Crystal & Symmetry & Case & Theory & Result \\
\hline
Cs$_2$NbOCl$_5$ & #107 & - & r²SCAN & a 7.138 Å; c-axis length 10.78 Å \\
LaIr$_2$GeSi & #107 & (100)-oriented surface, 16.5 Å film & r2SCAN+SOC & calculated E$_{gap}$ 0.00 eV \\
Ta2Rh2In & - & (001) film, about 8 Å thick (on the ordered crystal's own axes), with Nb for the outermost Ta & LDA & work function Φ 3.84 eV \\
SrIr$_2$Si$_2$ & #139 & (100)-oriented surface, 4.1 Å film & BLYP & density of states within about 0.2 eV of the Fermi energy 0.610 states/eV per atom \\